First-principles data

Q: What does r2SCAN+rVV10 give for MgRh2Bi4 [R-3m]?
A: The width of hyperbolic range is 0.00 eV and the mean interband ε2 from 800 to 2500 nm is 44.

Q: What does r²SCAN give for orthorhombic Sr2AgAu [Pmc21, No. 26]?
A: The width of hyperbolic range is 0.00 eV and the mean interband ε2 from 800 to 2500 nm is 32.

Q: What does r²SCAN give for tetragonal AgMnOSe [P4/nmm, No. 129]?
A: The width of hyperbolic range is 0.92 eV and the mean interband ε2 from 800 to 2500 nm is 9.6.

Task: estimate the r²SCAN result for tetragonal Mg3InSn4 [P4/mmm, No. 123].
Answer: width of hyperbolic range 0.00 eV and mean interband ε2 from 800 to 2500 nm 46

Task: estimate the r2SCAN+rVV10 result for orthorhombic NbW2MoS8 [Pmm2, No. 25].
Answer: width of hyperbolic range 0.18 eV and mean interband ε2 from 800 to 2500 nm 2.6

Q: What does r²SCAN give for monoclinic CaPt3Si2 [C2/m, No. 12]?
A: The width of hyperbolic range is 0.00 eV and the mean interband ε2 from 800 to 2500 nm is 41.

Task: estimate the r²SCAN result for orthorhombic Ru2GeSb [Pmc21, No. 26].
Answer: width of hyperbolic range 0.12 eV and mean interband ε2 from 800 to 2500 nm 15

Q: What does r²SCAN give for Mg3InGa [P21/m]?
A: The width of hyperbolic range is 0.00 eV and the mean interband ε2 from 800 to 2500 nm is 74.

Task: estimate the r²SCAN result for orthorhombic Zn5Al [Cmmm, No. 65].
Answer: width of hyperbolic range 0.00 eV and mean interband ε2 from 800 to 2500 nm 26

Q: What does r²SCAN give for tetragonal CaMg12 [I4/mmm, No. 139]?
A: The width of hyperbolic range is 0.00 eV and the mean interband ε2 from 800 to 2500 nm is 62.

Task: estimate the r²SCAN result for trigonal BaMgGa2Al2 [P-3m1, No. 164].
Answer: width of hyperbolic range 0.00 eV and mean interband ε2 from 800 to 2500 nm 26

Task: estimate the r²SCAN result for tetragonal La2AgAu3Sn4 [P-4m2, No. 115].
Answer: width of hyperbolic range 0.00 eV and mean interband ε2 from 800 to 2500 nm 26

Q: What does r²SCAN give for tetragonal Pd7P2Te [I4/mmm, No. 139]?
A: The width of hyperbolic range is 0.00 eV and the mean interband ε2 from 800 to 2500 nm is 40.

Task: estimate the r²SCAN result for Sc3FePd2 [P4/mmm].
Answer: width of hyperbolic range 0.00 eV and mean interband ε2 from 800 to 2500 nm 25

Q: What does r²SCAN give for tetragonal MgNb4Rh5 [P4/mmm, No. 123]?
A: The width of hyperbolic range is 0.00 eV and the mean interband ε2 from 800 to 2500 nm is 31.

Task: estimate the r2SCAN+rVV10 result for orthorhombic La5Bi4Se [Immm, No. 71].
Answer: width of hyperbolic range 0.00 eV and mean interband ε2 from 800 to 2500 nm 3.5

Q: What does r²SCAN give for monoclinic Zr2RhGa2 [C2/m, No. 12]?
A: The width of hyperbolic range is 0.00 eV and the mean interband ε2 from 800 to 2500 nm is 38.

Q: What does r²SCAN give for orthorhombic YZn2 [Imma, No. 74]?
A: The width of hyperbolic range is 0.00 eV and the mean interband ε2 from 800 to 2500 nm is 38.

Task: estimate the r²SCAN result for orthorhombic Y2Co2Al [Immm, No. 71].
Answer: width of hyperbolic range 0.00 eV and mean interband ε2 from 800 to 2500 nm 30

Q: What does r²SCAN give for Hf3RhPd2Al3 [P-62m]?
A: The width of hyperbolic range is 0.00 eV and the mean interband ε2 from 800 to 2500 nm is 39.

Q: What does r²SCAN give for ScIr2Ga7 [I4/mmm]?
A: The width of hyperbolic range is 0.00 eV and the mean interband ε2 from 800 to 2500 nm is 32.

Q: What does r²SCAN give for tetragonal CaYRhPd [P4mm, No. 99]?
A: The width of hyperbolic range is 0.00 eV and the mean interband ε2 from 800 to 2500 nm is 52.

Q: What does r2SCAN+rVV10 give for orthorhombic CsRbAgCl4 [Cmcm, No. 63]?
A: The width of hyperbolic range is 0.89 eV and the mean interband ε2 from 800 to 2500 nm is 3.7.

Q: What does r2SCAN+rVV10 give for triclinic CdBiSb [P1, No. 1]?
A: The width of hyperbolic range is 0.00 eV and the mean interband ε2 from 800 to 2500 nm is 58.

Task: estimate the r²SCAN result for YNi2Sn2 [P4/nmm].
Answer: width of hyperbolic range 0.00 eV and mean interband ε2 from 800 to 2500 nm 24

Q: What does r²SCAN give for La3Zn11 [Immm]?
A: The width of hyperbolic range is 0.00 eV and the mean interband ε2 from 800 to 2500 nm is 49.

Task: estimate the r²SCAN result for tetragonal Sc2AuZn [P4/mmm, No. 123].
Answer: width of hyperbolic range 0.00 eV and mean interband ε2 from 800 to 2500 nm 34

Q: What does r2SCAN+rVV10 give for orthorhombic Sr2Pd2Bi3 [Cmcm, No. 63]?
A: The width of hyperbolic range is 0.00 eV and the mean interband ε2 from 800 to 2500 nm is 34.

Task: estimate the r²SCAN result for rhombohedral Y2ZnSe [R-3m, No. 166].
Answer: width of hyperbolic range 0.00 eV and mean interband ε2 from 800 to 2500 nm 19

Q: What does r²SCAN give for monoclinic NiPtZn3 [C2/c, No. 15]?
A: The width of hyperbolic range is 0.00 eV and the mean interband ε2 from 800 to 2500 nm is 29.

Task: estimate the r²SCAN result for Mg5Au4Zn2 [C2/m].
Answer: width of hyperbolic range 0.00 eV and mean interband ε2 from 800 to 2500 nm 49

Q: What does r²SCAN give for tetragonal ScZr2Cu [P4mm, No. 99]?
A: The width of hyperbolic range is 0.00 eV and the mean interband ε2 from 800 to 2500 nm is 50.